DFT results

- α-cristobalite SiO2(101) with 4.9 single silanols per nm², band of the antisymmetric Si-O stretch of O bonded to two Si and Y (one mode per cell) at the reacting site after the step Y-O-H* + HfCl4 → Y-O-HfCl3* + HCl (earlier: YCp3 binds at O-H and loses Cp as CpH, then H2O replaces the grafted group's Cp with OH, releasing CpH (twice)), 1.6 nm² cell: r2SCAN+rVV10 (remark: not checked against measurements; one OH had gained or lost an atom beforehand, which the equation doesn't show; the product may have lower forms) infrared band strength per cell for out-of-plane polarisation 1.4 km/mol